First-principles data

InBiSbTe in P-1, #2
functional: DFT (PBEsol)
formation energy per atom: -0.1 eV/atom

FeP2 in I4/mcm
functional: HSE06 hybrid DFT
formation energy per atom: 0.3 eV/atom
experimental value: FeP2 (Pnnm): formation enthalpy = -46 kcal/mol (298 K)

BaSrZn2Sn2 in P-3m1, #164
functional: HSE06 hybrid DFT
formation energy per atom: -0.6 eV/atom

Ta3TiC2Sn2 in P3m1, #156
functional: r2SCAN meta-GGA
formation energy per atom: -0.5 eV/atom

Ca2SiO4 in C2/c
functional: DFT-LDA
formation energy per atom: -3.5 eV/atom
experimental value: Ca2SiO4 (orthorhombic): formation enthalpy = -2318 kJ/mol, or -3.432 eV/atom

TaAg2In in P4mm, #99
functional: r2SCAN meta-GGA
formation energy per atom: 0.1 eV/atom

CePdGa6 in P4/mmm, #123
functional: DFT (PBEsol)
formation energy per atom: -0.5 eV/atom

ScPb2TaO6 in Amm2, #38
functional: DFT-LDA
remark: doubtful: it includes the strain energy of another functional's geometry
formation energy per atom: -2.7 eV/atom

BaHfV2O8 in P-3m1, #164
functional: DFT (PBEsol)
formation energy per atom: -2.9 eV/atom

Ti2TaAl5 in I4/mmm
functional: SCAN+rVV10
remark: doubtful: it includes the strain energy of another functional's geometry
formation energy per atom: -0.4 eV/atom

Ga3AlAsSb2P in Pm
functional: r2SCAN meta-GGA
formation energy per atom: -0.4 eV/atom

CsRb2Au3P2 in R-3m
functional: DFT (PBEsol)
formation energy per atom: -0.5 eV/atom